- PbLiRbF$_{6}$ (P312): GW (G₀W₀@PBEsol) theoretical smallest direct gap 7.306 eV
- Ir$_{5}$Ta$_{4}$P$_{5}$ (I$\bar{4}$), 4 GPa: r2SCAN theoretical smallest direct gap 1.246 eV